zinc-blende aluminum antimonide, substitutional titanium impurity at the aluminum site (TiAl), 1 × 10^20 defects per cm^3, each with charge -1 and 2 unpaired electrons, no phonon scattering by free carriers by r2SCAN + T-matrix and Boltzmann transport (remark: this method missed its lab check on dopants that give free carriers; the defect's scattering is probably a little low; leaves out scattering by the defect's spin or reorientation) => lattice thermal conductivity at 200 K 42.3 W/(m K), lattice thermal conductivity at 400 K 24.3 W/(m K), lattice thermal conductivity at 600 K 16.9 W/(m K)
α-AlF3(01-12) with one added AlF3 unit, ligand transfer F* + Al(CH3)3 → CH3* + AlF(CH3)2, which hands CH3 to the added Al atom (originally bonded to 5 F; already with 2 CH3 in place of as many F), 1.92 nm² cell by ωB97M-V//r2SCAN+rVV10 (remark: not checked against measurements; other bonds change too; the product has a lower form) => reaction energy (from the separated reactants to the separated products) 1.35 eV, desorption energy of the gaseous product 2.46 eV
wurtzite AlN [P63mc], Si on Al's site next to Zn on Al's site, charge +1, spin 1/2, about C1 symmetry by r2SCAN on HSE06 geometries => net spin on all the Al atoms 0.00 electrons, net spin on all the N atoms 0.94 electrons, net spin on all the Si atoms 0.00 electrons, net spin on all the Zn atoms 0.06 electrons
initially bare amorphous InGaZnO4, then modified (added HCl: 7.7 per nm²), recoil ejection of ZnCl from the surface, kick along the outward normal to the group ZnCl as a whole with ligands that it shared with its neighbours, which has 1 Zn-O, 2 Zn-Cl and 1 Cl-Zn bonds to the surface and whose Zn lies 0.91 Å below the highest atom, 1.16 nm² cell at 0 K, one trajectory after a recoil of 5.208 eV, the departing fragment being the kicked atoms with any ligands that hung on them, less any that have broken away by r2SCAN molecular dynamics (remark: may be off, as the trajectory didn't conserve energy well; a learned potential made the glass) => magnetic moment within the departing fragment's atomic spheres (at 227.8 fs) 0.00 μB, magnetic moment within the departing fragment's atomic spheres (at 284.8 fs) 0.00 μB
elementary step NH3* → NH2* + H* on Mo(321) precovered with 2.4 cyclopentadienyl groups per nm², 1.67 nm² of surface per periodic cell by r2SCAN+rVV10//rev-vdW-DF2 (remark: not checked against measurements; the layer rearranges into a lower form than its reference; the layer has a lower arrangement that the search missed) => reaction energy (each species adsorbed separately) -1.57 eV
Si3H8(ads) on CoSi2(111) (Si-term., 3.6 CO/nm² preadsorbed), 1.12 nm² of surface per periodic cell by rev-vdW-DF2 (remark: this method missed its lab check on clean surfaces) => adsorption energy (negative if bound) -0.49 eV, change in adsorption energy from the clean surface (positive if weaker) 0.03 eV
Hf(N(CH3)2)(NH2)* → Hf(NH2)* + N(CH3)2* on HfN(100) (mixed Hf/N termination) by harmonic transition-state theory on r2SCAN+rVV10//rev-vdW-DF2 (remark: the same calculation in rev-vdW-DF2 missed its lab check on barriers) => log10 of the forward rate constant in s⁻¹ (200 °C) -6.2, log10 of the forward rate constant in s⁻¹ (300 °C) -2.8, log10 of the forward rate constant in s⁻¹ (400 °C) -0.4, log10 of the backward rate constant in s⁻¹ (300 °C, per site at unit coverages) 6.2
amorphous HfOF2, reaction Hf* + 4 F* + 4 Sn(acac)2(g) → Hf vacancy + Hf(acac)4(g) + 4 SnF(acac)(g) at a top Hf atom (originally bonded to 6 F), simulation cell with a 1.39 nm² cross-section parallel to the surface by ωB97M-V//r2SCAN+rVV10 (remark: r2SCAN+rVV10 missed its lab check on which materials etch; one site of one small amorphous model) => overall reaction energy per atom removed 2.03 eV
zinc-blende InP [F-43m], O on P's site next to interstitial H, charge +1, spin 1/2, about C3v symmetry, nucleus: H with 1 O at 0.99 Å, part of the defect and with the most spin by PBEsol on HSE06 geometries (remark: this charge is never the stable one) => isotropic ¹H hyperfine coupling a -4.24 MHz, axial ¹H hyperfine coupling b (A∥ = a + 2b) 14.4 MHz, net spin on the atom (in its Voronoi cell) 0.218 electrons
clean nickel (111) surface, ordered monolayer of the carboxylic acid C13H26O2 (R-COOH → RCOO* + ½ H2, R = dodecyl), molecular coverage 3.85 nm⁻², 1 per periodic cell by r2SCAN+rVV10 on rev-vdW-DF2 geometries (remark: not checked against measurements) => reaction energy per molecule (from the uncoated surface and the gas, negative if favourable) -2.14 eV, work function of the uncoated surface 5.00 eV
β-Si3N4(0001) with 6.0 NH2 and 6.0 NH per nm², band of the symmetric Si-N stretch of NH bonded to two Si (mixed with the motion of the slab's own bonds; one mode per cell) at the reacting site after the step N-H* + SiCl4 → N-SiCl3* + HCl, 1.5 nm² cell by r2SCAN+rVV10 (remark: the product may have lower forms; less sure, as it couples to atoms that were held) => share of the named motion in the band 55 %
hydroxyl-terminated wurtzite ZnO(0001) with bridging OH at a surface density of 5.6 nm⁻², surface Zn atom (bonded to 4 O; 1.3 Å below the adsorbate-free surface's top heavy atom; Zn-O 1.98 to 2.10 Å) beside the adsorbed product of the step OH* + AcOH → OAc* + H2O, areal coverage of 0.92 per square nanometer by r2SCAN ΔSCF on r2SCAN+rVV10 geometries (remark: the slab has an unscreened polarization field; the slab's own field lowers the top's lines by roughly 0.2 eV against the substrate's; its calibration, in a metal, may not carry over; the product may have lower forms) => core-level Zn 2p3/2 binding energy (from the vacuum level of the adsorbate-free surface, calibrated to one measured line) 1024.82 eV
elementary step Ru(CO)4* → Ru(CO)3* + CO* over the Al termination of RuAl(100) covered by an additional 14.9 Al atoms per nm², 1.07 nm² of surface per periodic cell by rev-vdW-DF2 (remark: the layer is metastable) => Ru-C distance in the transition state (breaking bond) 2.96 Å, magnitude of the transition state's imaginary frequency (rigid slab) 38 cm-1, net Bader charge on the adsorbate in the transition state -4.06 e, zero-point correction to the forward barrier -0.02 eV
an O vacancy near the interface of La-doped HfO2/SiO2 on Si(001), 4.8 Å into the amorphous HfO2 from interface 2, the first interface of SiO2 with HfO2, total charge 0, reaction: the O vacancy + H2 → 2 H on its cations by r2SCAN meta-GGA (remark: one path at one site in one model; the reactants have a lower arrangement; only H's modes are counted; not checked against measurements) => zero-point correction to the forward barrier (with hydrogen) -0.038 eV, zero-point correction to the forward barrier (with deuterium) -0.027 eV, zero-point correction to the reverse barrier (with hydrogen) -0.032 eV, zero-point correction to the reverse barrier (with deuterium) -0.023 eV, zero-point correction to the reaction energy (with hydrogen) -0.006 eV, zero-point correction to the reaction energy (with deuterium) -0.004 eV
AbC BaC-stacked ZrSSe on ZrSe2, with ZrSSe ordered S-Zr-Se from the bottom, stacking order: bottom → top, anions: uppercase, in-plane lattices: strained to match by HSE06-D3(BJ) on r2SCAN+rVV10 geometries (remark: not checked against measurements; sensitive to the layer spacing, which this method didn't relax) => energy relative to AbC AcB stacking 1.53 meV per unit cell
an O vacancy near the interface of amorphous La2O3 on amorphous HfO2, 5.4 Å into the amorphous HfO2 from interface 1, at a site bonded to 3 Hf by TASK (remark: one site in one model; not converged with the cell's size; a lower structure may be missing; the same calculation in HSE06 missed its lab check) => effective correlation energy U (charge +1) -0.38 eV
interstitial hydrogen near the interface of amorphous SiO2 on (010) β-Ga2O3, 1.6 Å into the amorphous SiO2 from interface 2, bonded to 1 O at charge +1, bonded to 1 Ga at charge -1, Fermi level at the VBM of β-Ga2O3, against H2 molecules by HISS (remark: one site in one model; its depth differs with its charge; not checked against measurements) => formation energy (charge -1) 4.32 eV
the aqueous cleavage of the Si-Ge bond of Si(OH)F2-GeH3 (a cluster model of SiGe) by HF, 3 further explicit waters, etchant at 1 mol/L, associative path by LC-ωPBE-D3(BJ)/SMD//B3LYP-D4 (remark: this method missed its lab check; ωB97M-V's barriers for Ge and SiGe are far above those from measured etch rates) => Gibbs energy barrier at 25 °C (largest rise from the reactants or any minimum reached first) 95.3 kJ/mol, log10 of the Eyring rate per bond in s⁻¹ (25 °C, 1 mol/L of etchant) -3.9
one additional Cl atom incorporated in an amorphous Ta4N5 matrix, single supercell, lowest-energy position, d(Ta) = 2.41, 2.74, 2.81, 2.99 Å by r2SCAN meta-GGA (remark: a most stable site has a host atom moved to another place, and a lower one may have been missed; a learned potential made the glass) => Bader charge of Cl -0.71 e, rough partial volume of Cl 10.5 Å³, largest displacement of a host atom (one of Ta) 4.52 Å
β-Ga2O3 [C2/m], Zr on Ga's site next to a vacancy of O, on the Ga site with 6 O neighbours at a mean 2.00 Å and the O site with 4 Ga neighbours at a mean 2.01 Å, net spin 1 μB at charge +2 and 0 μB at charge +1, in a metastable form at charge +2 and +1 by HSE06 hybrid DFT (remark: one charge is never the lowest (negative U); the pair isn't bound at some charges; the host also self-traps holes; such energies were too low in their lab check) => vertical emission energy if radiative (hole capture at charge +1) 1.10 eV, vertical photoionization energy (hole release from charge +2) 3.53 eV
interstitial oxygen near the interface between amorphous Al2O3 and the underlying amorphous In3GaZn2O8, 3.6 Å into the amorphous Al2O3 from interface 1, bonded to 1 Al + 1 In + 1 O at charge +1, bonded to 3 Al at charge -2 by HISS (remark: one site in one model; shallow levels aren't counted; its depth differs with its charge) => stable charge with the Fermi level at the VBM of amorphous In3GaZn2O8 1 e, stable charge with the Fermi level at the CBM of amorphous In3GaZn2O8 -2 e
monoclinic hafnium oxide, silicon–tin defect pair (SiHf–SnHf), charge +1, spin 1/2, about C1 symmetry, nucleus: Si with 4 O at 1.64 to 1.67 Å, part of the defect, 2.84 Å from the atom with the most spin by PBEsol on HSE06 geometries (remark: the isotropic part lacks core polarization) => isotropic ²⁹Si hyperfine coupling a 15.1 MHz, axial ²⁹Si hyperfine coupling b (A∥ = a + 2b) -0.55 MHz
a-InZnO (In:Zn = 5:1), O atom (bonded to 4 In; 2.58 Å from the defect) at an O vacancy with one H 2.8 Å away (charge -1; as H on metal; the missing O was bonded to 3 In; the metals nearest to the vacant site are In at 1.5 Å, In at 1.9 Å, In at 2.3 Å, In at 2.8 Å and In at 3.4 Å) by HSE06 on r2SCAN geometries (remark: such values missed their lab check; a learned potential made the glass; metals trap two of the electrons, and in HSE06 such forms are almost never as stable as charge +1) => quadrupole coupling C_Q of ¹⁷O 3.30 MHz
hydroxylated monoclinic ZrO2 (001) slab, 7.5 bridging OH per nm², 7.5 OH per nm² replaced by F, reaction OH(surface) + 1/2 F2(g) → F(surface) + 1/2 O2(g) + 1/2 H2(g), simulation cell with a 1.07 nm² cross-section parallel to the surface by rev-vdW-DF2//r2SCAN+rVV10 (remark: not checked against measurements) => mean reaction energy (from zero up to this coverage) -0.67 eV